HfF4* + SiI3* → HfF3* + SiFI3* on Si-terminated HfSi(210), indexed in the b < c < a setting by harmonic transition-state theory on rev-vdW-DF2 (remark: this method missed its lab check on barriers; an adsorbate has partly split; close to its periodic image, so may depend on the cell's size; a much lower path may exist; only an estimate, as no saddle converged; further bonds break past the saddle) => log10 of the forward rate coefficient in s⁻¹ per surface site at 200 °C, for unit coverages of the reactants -13.2, log10 of the forward rate coefficient in s⁻¹ per surface site at 300 °C, for unit coverages of the reactants -8.6, log10 of the forward rate coefficient in s⁻¹ per surface site at 400 °C, for unit coverages of the reactants -5.4, log10 of the reverse rate coefficient in s⁻¹ per surface site at 300 °C, for unit coverages of the reacting species -0.8
N dangling bond (two Si back-bonds) carrying added H in the interface region of Si3N4 on polar GaN, 5.4 Å into amorphous Si3N4 from interface 1 (Ga face, (0001), of GaN) by HSE06 (remark: one site in one model; a lower structure may be missing; not checked against measurements) => energy cost of removing the bound H as a free atom with E_F at mid-gap of GaN 4.76 eV, H binding energy E_b (free-atom reference, positive if bound, E_F at the GaN CBM) 3.35 eV
clean anatase TiO2 (001) slab, etch step Cl2(g) → Cl (on 1 O and 1 Ti) + Cl (on 1 Ti), with the surface's Ti-O parted (Cl2 breaking its Cl-Cl bond), surface area of 1.28 nm² per cell by rev-vdW-DF2//r2SCAN+rVV10 (remark: not checked against measurements; the surface is metastable, as it has a lower form) => ΔE from the separated reactants to the product -0.97 eV
cubic RuAl (ruthenium aluminide) (Pm-3m), random distribution of Rh on the Ru sublattice, 25.0 defects per 100 lattice sites, i.e. 50% of the Ru sublattice by PBEsol => ρ 8.15 g/cc, ΔV/V_0 vs. the defect-free crystal with equal site count (uncertainty ≥ 0.5 percentage points) -0.4 %
tetragonal rutile tin dioxide, carbon at the oxygen position (CO), m = 0 μB (q = +4) and 1 μB (q = +3), metastable geometry for q = +4 and +3 by HSE06 (remark: it has rearranged away from the named sites; one charge is never the lowest (negative U); the same atoms are lower as another defect) => configuration-coordinate difference ΔQ between the q = +4 and q = +3 equilibrium geometries 3.24 amu^½ Å, maximum ionic displacement between the +4 and +3 charge states 0.22 Å
zinc blende GaN with Ca on 16.7% of the cation sites and Nb on 8.33% of the cation sites, stress-free, one quasi-random Ga36Ca8Nb4N48 cell by r2SCAN+rVV10 => unit-cell volume per cation site 24.97 Å^3
a-In–Ga–Zn–O with cation ratio In:Ga:Zn = 1:3:2, In atom (bonded to 6 O at 2.05 to 2.48 Å), quenched sample no. 8, free of defects by LAK on r2SCAN geometries (remark: such values missed their lab check, which had only other elements; a learned potential made the glass) => ¹¹⁵In quadrupolar coupling constant C_Q 257 MHz
amorphous In-Ga oxide (In:Ga = 2:1), O atom (bonded to 2 In and 1 Ga; 3.94 Å from the defect) at an O vacancy holding one H (charge +1; as H on metal; the missing O was bonded to 4 In; nearest metals In at 2.1 Å, In at 2.1 Å, In at 2.4 Å, In at 2.5 Å and Ga at 3.4 Å) by r²SCAN (remark: such values missed their lab check; a learned potential made the glass) => ¹⁷O quadrupole coupling C_Q (eQV_zz/h) 5.29 MHz, EFG tensor asymmetry 0.57
monoclinic zirconia (P21/c), gallium–gallium complex (GaZr–GaZr), charge -1, spin 1/2, about C1 symmetry, nucleus: O with 1 Ga at 1.91 Å and 2 Zr at 2.10 to 2.13 Å, 2.77 Å from the atom with the most spin by HSE06 (remark: this charge is never the stable one) => principal component of A(¹⁷O) with the smallest absolute value 0.06 MHz, intermediate-magnitude principal value of the ¹⁷O hyperfine tensor 0.36 MHz, oxygen-17 hyperfine interaction tensor eigenvalue farthest from zero -9.99 MHz, core-polarization contribution to the ¹⁷O isotropic hyperfine coupling constant 2.49 MHz
HCOOH* dissociation to CHOH* and O* on Rh(111) with 1.9 preadsorbed methylcyclopentadienyl groups per nm², in-plane cell area 1.57 nm² by optB88-vdW//rev-vdW-DF2 (remark: not checked against measurements) => ΔE of reaction with adsorbates at infinite separation 0.13 eV
a-In–Ga–Zn–O with cation ratio In:Ga:Zn = 1:1:2, O atom (bonded to 1 Ga and 2 Zn; 1.60 Å from the defect) at interstitial H (charge +1; as a hydroxyl; nearest metals Ga at 2.5 Å, In at 2.7 Å, Zn at 2.7 Å, Zn at 2.7 Å and Zn at 2.9 Å) by LAK on r2SCAN geometries (remark: such values missed their lab check; a learned potential made the glass) => ¹⁷O quadrupole coupling C_Q (eQV_zz/h) -2.56 MHz
amorphous In-Ga-O with In:Ga = 1:1, O atom (bonded to 3 In and 1 Ga at 2.09 to 2.26 Å), quenched sample no. 6, free of defects by r2SCAN with semicore states (remark: such values missed their lab check; a learned potential made the glass; the sign means little, as η is near 1) => ¹⁷O quadrupole coupling C_Q (eQV_zz/h) -2.09 MHz
reaction CoCp(CO)2* → Co(cyclo[CCHCHCHCH])(CO)2* + H* on Si-terminated CoSi2(111) precovered with 8.1 Cl per nm², in-plane cell area 1.49 nm² by harmonic transition-state theory on RPBE//rev-vdW-DF2 (remark: the surface itself rearranges; the layer rearranges into a higher form than its reference, and a lower one may exist; may be too fast, as any rise to the separated fragments isn't counted; the reactant is unbound in this method, so this means little) => log₁₀ of the forward rate constant k_f (s⁻¹) at 200 °C -28.8, log₁₀ of the forward rate constant k_f (s⁻¹) at 300 °C -21.8, log₁₀ of the forward rate constant k_f (s⁻¹) at 400 °C -16.8
hafnon (hafnium silicate), aluminum–boron complex (AlSi–BSi), ground-state configuration in each charge state by HSE06 (remark: the supercell may bias an open shell's anisotropy; not checked against measurements) => variation in defect formation energy with Fermi level at the top of the valence band, charge state -1, isotropic volume change of -1.5% -19 meV, variation in defect formation energy with Fermi level at the top of the valence band, charge state -1, isotropic volume change of +1.5% 9 meV, E_form(ε_biax = -2%) − E_form(ε_biax = 0), (001) plane, q = -1, E_F = E_V -58 meV, E_form(ε_biax = +2%) − E_form(ε_biax = 0), (001) plane, q = -1, E_F = E_V -10 meV, strain-induced shift in formation energy for the lowest-energy defect orientation, uniaxial stress along [100], -1% strain, q = -1, E_F = E_VBM -42 meV, strain-induced shift in formation energy for the lowest-energy defect orientation, uniaxial stress along [100], +1% strain, q = -1, E_F = E_VBM -30 meV
β-silicon nitride (P63/m), boron–carbon complex (BSi–CSi), net magnetization 1 μB (q = 0), 0 μB (q = -1), metastable geometry for q = -1 by HSE06 (remark: the pair isn't bound at some charges; such energies were too low in their lab check) => vertical optical emission energy, conduction band to defect, charge 0 before capture 3.18 eV, E_opt (vertical), electron photoionization to the conduction band from charge -1 5.00 eV, vertical luminescence energy for valence-band hole capture, initial defect charge -1 0.77 eV, vertical valence-band-to-defect transition energy, initial charge 0 2.59 eV
baddeleyite-type hafnium oxide, carbon–tin complex (CO–SnHf), O site type: 3 × Hf at mean 2.08 Å, spin polarization 1 μB at q = +3 and 0 μB at q = +2 by HSE06 + one-dimensional multiphonon theory (remark: it has rearranged away from the named sites; one charge is never the lowest (negative U); other routes probably dominate; such values missed their lab check badly, and real capture can be far faster) => direct multiphonon electron capture cross-section at 300 K, charge state +3 3.3e-22 cm², direct multiphonon electron capture cross-section at 150 K, charge state +3 1.9e-23 cm², direct multiphonon electron capture cross-section at 450 K, charge state +3 6.4e-21 cm², direct multiphonon electron capture coefficient at 300 K for the defect in charge state +3 3.1e-15 cm³/s, E_a of the electron capture cross section around 300 K, defect initially in charge state +3 0.17 eV
cubic PtAl2 (platinum dialuminide) (Fm-3m), bound S–vacancy pair, with the vacancy on the Al site,, S coordination: 4 Pt + 6 Al by r²SCAN (remark: rough, from a coarse k-mesh) => defect relaxation volume 0.8 Å^3
the aqueous cleavage of the Si-Ge bond of SiH2(GeH3)-GeH3 (a cluster model of SiGe) by HF, 6 further explicit waters, etchant at 1 mol/L, an alternative to the lowest path found, associative path by r2SCAN-D4/SMD//B3LYP-D4 (remark: this method missed its lab check; ωB97M-V's barriers for Ge and SiGe are far above those from measured etch rates) => activation free energy at 25 °C (largest rise from the reactants or any earlier minimum) 90.1 kJ/mol
amorphous In-Zn-O with In:Zn = 1:5, H atom (of a hydroxyl; nearest O at 0.997 and 1.69 Å; its O has Zn at 2.01 Å (which has 4 O), Zn at 2.10 Å (4 O), In at 2.15 Å (5 O)) at interstitial H (charge +1; as a hydroxyl; nearest metals Zn at 2.4 Å, Zn at 2.4 Å, Zn at 2.5 Å, Zn at 2.6 Å and Zn at 2.7 Å) by HSE06 on r2SCAN geometries (remark: such values missed their lab check, which had only other elements; a learned potential made the glass; includes a lasting rearrangement of the glass) => ²H NMR quadrupolar coupling parameter C_Q 0.202 MHz, EFG tensor asymmetry 0.03
W in place of Sc at the Al3Sc(111)/2L graphene coincidence interface, a single solute atom per 0.87 nm², 3:16 in-plane cell ratio, misoriented by 30°, graphene strained 1.8%/1.8% by r2SCAN+rVV10 (remark: not checked against measurements; an idealized interface, with no sites tried inside the graphene) => ΔE_seg for the lowest-energy segregation site, bulk Al3Sc substitutional reference (negative = attractive) -1.11 eV
Sn–O bond cleavage in SnF3-OSn(OH)3 (a cluster model of SnO2) by HF together with H3O⁺ in aqueous solution, 1 M pre-complexed etchant, +3 explicit H2O, new metal-ligand bond forms first by PBE0-D3(BJ)/SMD//B3LYP-D4 (remark: this method missed its lab check; a structure keeps a stray imaginary mode; includes the metal's uptake of water; the metal may hold too few waters; forms with a further bridge, which can be much lower, were left out) => ΔG of the product complex vs. separated reactants (25 °C) -152.7 kJ/mol
α-alumina, carbon–zinc complex (CO–ZnAl), charge +1, C1 symmetry, local vibrational mode: the only one by PBEsol at r2SCAN's lattice (remark: its lab check passed, but had no case like this; may lie within the host's longitudinal optical band) => mode frequency (harmonic) 905 cm-1
α-quartz SiO2(0001) with 9.7 F per nm², etch step (*O)2SiF2 + Cl(g) → (*O)SiClF2 + *O• (Cl• breaking the Si-O back bond, from the Si side), 1.44 nm² cell by HSE06-D3(BJ)//r2SCAN+rVV10 with a CCSD(T) cluster correction (remark: this method missed its lab check on barriers; semilocal DFT tends to lower or remove radicals' barriers; without the halogen atom's spin-orbit coupling) => energy of the transition state relative to the isolated reactants 1.90 eV
CH3CH(CH3)OH(ads) → CH3CH(CH3)O(ads) + H(ads) on Ru(0001) at a CH2CHCHCH2 precoverage of 2.0 nm⁻², in-plane cell area 1.02 nm² by r2SCAN+rVV10//rev-vdW-DF2 (remark: the same calculation in rev-vdW-DF2 missed its lab check on clean surfaces' barriers) => activation energy from the adsorbed reactant 0.56 eV, transition-state destabilization relative to the clean surface, both energies referenced to the gas (positive = less stable) 0.09 eV